When the band of the symmetric C-H stretch of CH3 bonded to N (2 modes per cell) at the reacting site before the step O-Hf(C5H5)(NMe2)(OH)* + H2O → O-Hf(C5H5)(OH)2* + HNMe2 (earlier: HfCp(NMe2)3 binds at O-H and loses NMe2 as HNMe2, then H2O replaces the grafted group's NMe2 with OH, releasing HNMe2) on α-cristobalite SiO2(101) with 4.9 single silanols per nm² (1.6 nm² cell) is calculated with GGA-PBEsol (remark: not checked against measurements; rough, from few k-points), the IR intensity per cell summed over both in-plane directions is 110 km/mol.